{"formula": "unmodified HfO2(001) in the monoclinic phase", "case": "ordered monolayer of the thiol C11H24S (R-SH → RS* + H*, R = undecyl, H* on a surface anion), packing density 3.79 molecules/nm², 1 per supercell", "xc": "optB88-vdW on rev-vdW-DF2 geometries", "remark": "this kind of calculation missed its lab check; such changes were mostly too negative", "change in work function on coating (the step in the vacuum level, with no band bending) [eV]": -1.28}
{"formula": "3R-MoS2", "sg": "R3m", "case": "Cl on S's site, on the 3a site with 3 Mo neighbours at a mean 2.40 Å", "xc": "DD-RSH-CAM", "remark": "this method missed its lab check on levels", "zero phonon line (hole capture at charge 0) [eV]": 0.84}
{"formula": "reaction Ir(CH2CHCH2)3(g) + 51/2 H2O2(g) → Ir(s) + 9 CO2(g) + 33 H2O(g)", "xc": "ωB97M-V with measured sublimation enthalpies", "remark": "this method missed its lab check", "reaction enthalpy at 298 K [eV]": -84.92}
{"formula": "ionization of [HfCl3(OH)(H2O)2] in water to its conjugate base [HfCl3(OH)2(H2O)]⁻ and H⁺", "xc": "r2SCAN-D4/SMD//B3LYP-D4 with no outer waters and a literature proton hydration energy", "remark": "the same calculation in ωB97M-V/SMD missed its lab check; the method's mean absolute error on like measurements is 4.0 log units", "pKa at 25 °C": 1.0}
{"formula": "NiAl", "sg": "Pm-3m", "case": "dissolved Pt, rich limits set by the pure elements or spontaneous vacancies, ignoring other compounds", "xc": "RPBE on r2SCAN geometries", "remark": "the same calculation in r2SCAN missed its lab check", "equilibrium activation energy of diffusion by Ni vacancies, from its most stable site (Ni-rich) [eV]": 3.67, "equilibrium activation energy of diffusion by Ni vacancies, from its most stable site (Al-rich) [eV]": 2.53}
{"formula": "hydrogen interstitial defect in amorphous In-Ga-Zn oxide of metal composition In:Ga:Zn = 1:2:1", "case": "171-atom cell, configuration 2", "xc": "HISS + transition-state theory with r2SCAN prefactors", "remark": "a learned potential made the glass; the activation energy is too high, to judge by measurements; the highest saddle's energy is only estimated", "activation energy of the defect's diffusivity (charge +1, 100 to 400 °C) [eV]": 1.33, "log10 of the diffusivity's Arrhenius prefactor in cm²/s (charge +1, 100 to 400 °C)": -1.5}
{"formula": "isolated system of one neutral fluorine atom and one neutral lanthanum atom", "case": "b = 0 trajectory on the lowest electronic state found, as a function of relative translational energy", "xc": "scalar-relativistic CCSD(T)", "remark": "not checked against measurements", "distance of closest approach (at 1 eV) [Å]": 1.464, "distance of closest approach (at 3 eV) [Å]": 1.419, "distance of closest approach (at 10 eV) [Å]": 1.308, "distance of closest approach (at 30 eV) [Å]": 1.143, "distance of closest approach (at 100 eV) [Å]": 0.930, "distance of closest approach (at 300 eV) [Å]": 0.723}
{"formula": "the (1 1 -2 10)[1-100] symmetric tilt grain boundary in hcp Ru", "xc": "PBEsol", "remark": "not checked against measurements", "work of separation [J/m²]": 4.77}
{"formula": "amorphous In-Ga-Zn oxide (In:Ga:Zn = 4:1:1)", "case": "O atom (neighbours In at 2.03 Å (which has 4 O), In at 2.14 Å (4 O), In at 2.17 Å (6 O); 2.0 Å from the defect) at an O vacancy (charge +2; the missing O was bonded to 4 In; nearest metals In at 2.2 Å, In at 2.2 Å, In at 2.7 Å, In at 3.4 Å and In at 3.7 Å)", "xc": "LAK ΔSCF on r2SCAN geometries", "remark": "not checked against measurements; a learned potential made the glass; includes a lasting rearrangement of the glass; without the cell's charged background, about 0.2 eV higher per unit of positive charge", "core-level O 1s binding-energy shift (relative to its element's mean in the defect-free film) [eV]": 0.22}
{"formula": "isolated system of one neutral oxygen atom and one neutral sulfur atom", "case": "pair energy minus the sum of the isolated-atom energies, lowest state found", "xc": "scalar-relativistic CCSD(T)", "remark": "not checked against measurements", "interaction energy (0.8 Å apart) [eV]": 66.29, "interaction energy (0.9 Å apart) [eV]": 33.02, "interaction energy (1 Å apart) [eV]": 14.34, "interaction energy (1.1 Å apart) [eV]": 4.091, "interaction energy (1.2 Å apart) [eV]": -1.333, "interaction energy (1.3 Å apart) [eV]": -3.993}
{"formula": "gas-phase dissociative electron attachment e⁻ + Mo(iPrCp)2H → Mo(iPrCp)2⁻ + H", "xc": "PBE0-D3(BJ)//ωB97X-D3(BJ)", "remark": "not checked against measurements", "thermochemical threshold energy at 0 K [eV]": 2.04}
{"formula": "the reaction SiN(CH3)2* + H* → HN(CH3)2* + Si* on Ni-terminated δ-Ni2Si(100) (axes b < a < c)", "xc": "RPBE//rev-vdW-DF2", "remark": "not checked against measurements; the surface itself rearranges", "reaction energy (each species adsorbed separately) [eV]": -0.31}
{"formula": "gaseous SiCl4(PMe3)", "case": "name: tetrachloro(trimethylphosphine)silicon", "xc": "ωB97M-V without VV10//ωB97X-D3(BJ)", "remark": "not checked against measurements", "mean static electronic polarizability [Å³]": 21.2}
{"formula": "single S atom interacting with a free-standing graphene sheet with one C vacancy", "xc": "rev-vdW-DF2 on r2SCAN+rVV10 geometries", "remark": "barely checked against measurements", "binding energy (at its deepest site, against the free atom, positive if bound) [eV]": 7.16}
{"formula": "Mo(110) surface carrying 3.6 adsorbed fluorine atoms per nm², with no termination before adsorption", "case": "0.84 nm² supercell", "xc": "r2SCAN+rVV10", "remark": "from a provisional projection", "mean F-Mo ICOHP (added F bonded to 3 Mo) [eV]": -1.87, "mean F-Mo bond order ICOBI (added F bonded to 3 Mo)": 0.20}
{"formula": "amorphous SiO2 with 4.1 OH per nm²", "case": "reaction O-H* + MoO2Cl2 → O-MoO2Cl* + HCl at a full inhibitor layer of butanoic acid (bound by nPrCOOH + OH* → C4H7O2* + H2O; 3.4 per nm²), 1.45 nm² cell, gas at 10 Pa", "xc": "transition-state theory on ωB97M-V//r2SCAN+rVV10", "remark": "not checked against measurements; an unconfirmed saddle; one patch of a glass that a learned potential made; the separated products may be too high; the slab has a lower form; with estimated vibrations", "log10 of the net rate per site in s⁻¹, ignoring competing reactions (250 °C)": -8.1, "log10 of the net rate per site in s⁻¹, ignoring competing reactions (400 °C)": -6.5, "log10 of the net rate per site in s⁻¹, ignoring competing reactions (550 °C)": -5.4}